{"compound": "TaRh3", "space_group": "P63/mmc", "method": "r2SCAN-L", "calculated band gap [eV]": 0.0}
{"compound": "tetragonal ZrTaSi (100)", "space_group": "P4/nmm, tetragonal", "system": "thickness t = 3.8 Å", "method": "optB88-vdW", "calculated band gap [eV]": 0.0}
{"compound": "CsCl-type VTc", "method": "HSE06", "calculated band gap [eV]": 0.0}
{"compound": "TiVRuSn", "space_group": "F-43m", "system": "(110) surface, 11.1 Å film", "method": "HSE12s", "calculated band gap [eV]": 0.0}
{"compound": "tetragonal CaRhAsF", "space_group": "P4/nmm, tetragonal", "method": "HISS", "calculated band gap [eV]": 0.0}
{"compound": "cubic RuPdZnGa", "space_group": "F-43m, cubic", "method": "PBEsol", "calculated band gap [eV]": 0.0}
{"compound": "tetragonal CoPdP", "space_group": "P4/nmm, tetragonal", "method": "PBEsol+DMFT", "calculated band gap [eV]": 0.0}
{"compound": "CaY3", "system": "film with its surfaces parallel to the (0001) planes, film thickness ca. 11 Å, {0001} surface in the underlying hexagonal setting, Sr substitution at the outermost Ca positions", "method": "r²SCAN", "calculated band gap [eV]": 0.0}